At the PET-OMat-S (machine-learned potential) level, the (11$\bar{2}$0) surface plane of ordered Cd$_{0.2}$Hg$_{0.2}$Zn$_{0.6}$S (R3m, no. 160) (thickness t = 5.9 Å) shows a surface energy of 0.31 J/m².